NiAs-type FeN
functional: r²SCAN
single-crystal elastic constant C11: 239 GPa
single-crystal elastic constant C12: 3.9 GPa
single-crystal elastic constant C13: -49.2 GPa
single-crystal elastic constant C33: 493 GPa
single-crystal elastic constant C44: 65.6 GPa

intermetallic LaAgZn2Al in Imm2
functional: r²SCAN
single-crystal elastic constant C44: 35.4 GPa
single-crystal elastic constant C55: 33.8 GPa
single-crystal elastic constant C66: 27.0 GPa

C14H13PS in P21
functional: r²SCAN+rVV10
single-crystal elastic constant C44: 6.9 GPa
single-crystal elastic constant C55: 4.1 GPa
single-crystal elastic constant C66: 4.4 GPa
single-crystal elastic constant C15: -2.4 GPa
single-crystal elastic constant C25: 0.7 GPa
single-crystal elastic constant C35: 1.0 GPa

La5Ge2C2 in Pbam
functional: r²SCAN
single-crystal elastic constant C11: 76.5 GPa
single-crystal elastic constant C12: 37.7 GPa
single-crystal elastic constant C13: 44.5 GPa
single-crystal elastic constant C22: 92.8 GPa
single-crystal elastic constant C23: 40.2 GPa
single-crystal elastic constant C33: 117 GPa